Computed values

[r²SCAN+rVV10] ordered Rb2KSb0.5As0.5 (space group No. 187): theoretical smallest direct gap including spin–orbit coupling (SOC) = 0.42 eV
[r²SCAN] Y4AuS3 (space group No. 65): unscreened free-electron (Drude) plasma energy = 3.27 eV, minimum principal-axis bare plasma energy ħω_p,min = 2.91 eV, lowest bulk plasmon energy = 12.89 eV, Q_LSP (−ε′/ε″) at 633 nm = 0.12, solar absorptance at zero transmittance = 49 %, fraction of daylight transmitted by a 10-nm-thick film = 44 %
[r²SCAN] CaLaPtAu (space group Amm2): intraband plasma frequency = 3.99 eV, rms band velocity at the Fermi level = 4.92 ×10⁵ m/s, electrical resistivity times electron MFP = 16.2 ×10⁻¹⁶ Ω m², minimum plasma energy ħω_p = 3.24 eV, maximum Drude plasma frequency = 4.40 eV, resistivity–mean free path product along the best axis = 14.0 ×10⁻¹⁶ Ω m²
[r²SCAN+rVV10] BaInPbH (space group No. 156): theoretical direct band gap = 0.11 eV, theoretical Eg^SOC = 0.00 eV